DFT results

Within r²SCAN, Sn15TiO32(011) surface (Fmmm) is found to have a surface energy per unit area of 1.42 J m-2.
Within r²SCAN, Al4Gd (Imma) is found to have a mean energy for a set of vacant lattice sites of 1.12 eV.